Calculated properties

* Zn₅Se₄S (I-4, no. 82): r²SCAN+rVV10 mass per unit volume 5.14 g cm⁻³, signed distance to the hull of all other phases (positive above) 3 meV/atom, atomisation energy per atom 3.07 eV per atom